the reaction dmbd* + O* → CH3C(CH)C(CH2)CH3* + OH* on Ru(0001) (dmbd: 2,3-dimethylbutadiene) was studied in harmonic transition-state theory on RPBE//rev-vdW-DF2, where its 200 °C forward rate constant per site at unit coverages, log10(k/s⁻¹) equals 0.2, its 300 °C forward rate constant per site at unit coverages, log10(k/s⁻¹) equals 2.6, its 400 °C forward rate constant per site at unit coverages, log10(k/s⁻¹) equals 4.2 and its base-10 logarithm of the per-site reverse rate constant in s⁻¹ at 300 °C and unit coverages equals 4.3.

the reaction SiCl3N(CH3)2* → N(CH3)2* + SiCl3* on Si-terminated tetragonal MoSi2(112) was studied in harmonic transition-state theory on r2SCAN+rVV10//rev-vdW-DF2 (remark: the same calculation in rev-vdW-DF2 missed its lab check on barriers; a lower path, on which other bonds change too, may exist; only an estimate, as no saddle converged), where its 200 °C forward rate constant, log10(k/s⁻¹) equals 1.2, its 300 °C forward rate constant, log10(k/s⁻¹) equals 3.3, its 400 °C forward rate constant, log10(k/s⁻¹) equals 4.9, its base-10 logarithm of the per-site reverse rate constant in s⁻¹ at 300 °C and unit coverages equals -5.9 and its log10 of the reactive uptake coefficient per gas-surface collision at T = 300 °C equals -6.6.

the elementary step AlH2(CH3)* → AlH(CH3)* + H* at the Al/Ir-terminated (110) surface of IrAl was studied in harmonic transition-state theory on optB88-vdW//rev-vdW-DF2 (remark: the same calculation in rev-vdW-DF2 missed its lab check on barriers; a bond is so stretched that an adsorbate may be little more than its pieces), where its 200 °C forward rate constant, log10(k/s⁻¹) equals 12.2, its 300 °C forward rate constant, log10(k/s⁻¹) equals 12.4, its 400 °C forward rate constant, log10(k/s⁻¹) equals 12.6 and its base-10 logarithm of the per-site reverse rate constant in s⁻¹ at 300 °C and unit coverages equals 9.8.

the dissociation step *CHCHCHC → *CHCHC + *CH on the (111) facet of Ir was studied in harmonic transition-state theory on RPBE//rev-vdW-DF2, where its 200 °C forward rate constant, log10(k/s⁻¹) equals 3.9, its 300 °C forward rate constant, log10(k/s⁻¹) equals 5.6, its 400 °C forward rate constant, log10(k/s⁻¹) equals 6.7 and its base-10 logarithm of the per-site reverse rate constant in s⁻¹ at 300 °C and unit coverages equals 3.2.

Within harmonic transition-state theory on optB88-vdW//rev-vdW-DF2, the reaction Rh(acac)3* → Rh(CH3C(O)CHC(CH2)O)(acac)2* + H* on Rh(111) precovered with 7.6 H per nm² (1.57 nm² cell, acac: acetylacetonate) (remark: the same calculation in rev-vdW-DF2 missed its lab check on clean surfaces' barriers; may be too fast, as any rise to the separated fragments isn't counted) is found to have a 200 °C forward rate constant, log10(k/s⁻¹) of 7.0, a 300 °C forward rate constant, log10(k/s⁻¹) of 8.1 and a 400 °C forward rate constant, log10(k/s⁻¹) of 8.8.

the surface reaction Zn(C2H5)(ads) + MoOF4(ads) → Zn(C2H5)F(ads) + MoOF3(ads) on Mo(110) was studied in harmonic transition-state theory on r2SCAN+rVV10//rev-vdW-DF2 (remark: the same calculation in rev-vdW-DF2 missed its lab check on barriers; only an estimate, as no saddle converged), where its 200 °C forward rate constant per site at unit coverages, log10(k/s⁻¹) equals 1.7, its 300 °C forward rate constant per site at unit coverages, log10(k/s⁻¹) equals 3.8, its 400 °C forward rate constant per site at unit coverages, log10(k/s⁻¹) equals 5.2 and its base-10 logarithm of the per-site reverse rate constant in s⁻¹ at 300 °C and unit coverages equals 2.6.

Within harmonic transition-state theory on rev-vdW-DF2, Co(CO)2(NO)(a) → Co(CO)2(a) + NO(a), CoAl(110), Al/Co termination (remark: this method missed its lab check on barriers) is found to have a 200 °C forward rate constant, log10(k/s⁻¹) of 3.1, a 300 °C forward rate constant, log10(k/s⁻¹) of 4.7, a 400 °C forward rate constant, log10(k/s⁻¹) of 5.8 and a base-10 logarithm of the per-site reverse rate constant in s⁻¹ at 300 °C and unit coverages of 4.2.

Within harmonic transition-state theory on r2SCAN+rVV10//rev-vdW-DF2, the reaction AlH(Cp)* → AlH* + (Cp)* on Al-terminated γ-TiAl(110) (remark: the same calculation in rev-vdW-DF2 missed its lab check on barriers; the slab's lower magnetic state isn't used) is found to have a 200 °C forward rate constant, log10(k/s⁻¹) of 6.6, a 300 °C forward rate constant, log10(k/s⁻¹) of 7.6, a 400 °C forward rate constant, log10(k/s⁻¹) of 8.4 and a base-10 logarithm of the per-site reverse rate constant in s⁻¹ at 300 °C and unit coverages of 9.6.